Simulation summary

Compound	Case	Theory	Remark	Result
CoCl on Si-terminated CoSi$_2$(111) with 5.4 Co atoms per nm² preadsorbed	1.12 nm² cell	r²SCAN+rVV10//rev-vdW-DF2	the same calculation in rev-vdW-DF2 missed its lab check on clean surfaces	formation energy referenced to solid Co and gas-phase HCl and H$_2$ -1.30 eV; change in adsorption energy relative to the clean surface (positive = weaker binding) -0.24 eV
amorphous indium zinc oxide with an atomic In:Zn ratio of 2:1	In atom (bonded to 4 O; 2.80 Å from the defect) at interstitial H (charge +1; as a hydroxyl; nearest metals Zn at 2.4 Å, In at 2.6 Å, In at 2.8 Å, In at 2.8 Å and In at 3.4 Å)	LAK on r²SCAN geometries	such values missed their lab check, which had only other elements; a learned potential made the glass; includes a lasting rearrangement of the glass	¹¹⁵In quadrupole coupling C_Q (eQV_zz/h) -286 MHz
bare (101) surface of anatase TiO$_2$	C atom (bonded to H, O and 2 C) of intact adsorbed AlMe2(OiPr), coverage 0.86 per nm²	r²SCAN+rVV10	-	internuclear distance of the carbon-hydrogen bond 1.09 Å; internuclear distance of the carbon-oxygen bond 1.47 Å; shortest C-C bond distance 1.51 Å; maximum bond distance r$_{max}$(C–C) 1.52 Å; vertical distance above the highest heavy atom of the adsorbate-free surface 2.2 Å
Ti-for-Al substitution at the coincidence-site-lattice interface of RhAl(110) with O-terminated α-quartz SiO$_2$(0001)	substituting for Al 0.8 Å from the interface plane, one solute atom per 1.25 nm², matched at 10:6 surface cells, rotated by 0°, SiO2 strained by 0.9% and -1.1%	r2SCAN	not checked against measurements; an idealized interface, with no sites tried inside the SiO2; the partner has distorted	solute segregation energy, referenced to a substitutional site in bulk RhAl (negative values favour segregation) -0.88 eV
O vacancy near the interface of an amorphous SiO$_2$ layer on a MoS$_2$ monolayer	6.1 Å into the amorphous SiO2 from interface 1, at a site bonded to 2 Si	HSE06+D3(BJ)	one site in one model; this method missed its lab check; includes rebonding	mass-weighted displacement ΔQ between charge states +2 and 0 26.2 amu^½ Å
heavily antimony-doped GaAs (F-43m, 1.4×10²¹ dopant atoms/cm³ on 6.25% of the arsenic sites)	periodic array of neutral dopants, at the undoped r2SCAN lattice, no spin-orbit coupling	LAK on r²SCAN geometries	not checked against measurements	number of free charge carriers in the host bands per impurity atom 0.00
SiHCl$_3$* → SiHCl$_2$* + Cl* elementary reaction on Si-terminated Mo$_3$Si ((110) facet) with an Cl precoverage of 8.9 per nm²	1.35 nm² cell	harmonic transition-state theory on optB88-vdW//rev-vdW-DF2	the same calculation in rev-vdW-DF2 missed its lab check on clean surfaces' barriers; the layer rearranges into a higher form than its reference, and a lower one may exist; the saddle has no imaginary mode on a rigid slab; the surface itself rearranges; DFT didn't follow the whole path; the saddle is mainly another motion than the bond's breaking	log10(k$_{rev}$/s⁻¹) at 300 °C, per site at unit coverages 2.7
a-InGaZnO (In:Ga:Zn = 10:1:1)	hydroxyl's O at interstitial H (charge +1)	r²SCAN with half a core hole	such values missed their lab check; a learned potential made the glass; some sites aren't minima in HSE06; some sites include a lasting rearrangement of the glass	mean O K-edge threshold shift with respect to the defect-free structure at the same site, 6 sites bonded to 2 In 2.04 eV; mean shift of the O K-edge absorption onset for the 7 sites coordinated by 2 In and 1 Zn, relative to the same atom in the defect-free structure 2.32 eV; mean O K-edge threshold shift with respect to the defect-free structure at the same site, 13 sites bonded to 3 In 2.14 eV; ⟨ΔE$_{centroid}$⟩ (O K-edge XAS, same atom with defect minus without, mean over 28 sites) 1.51 eV; defect-induced shift of the O K-edge XAS centroid for the same atom (lowest of 28 sites) 1.16 eV; defect-induced shift of the O K-edge XAS centroid for the same atom (highest of 28 sites) 2.05 eV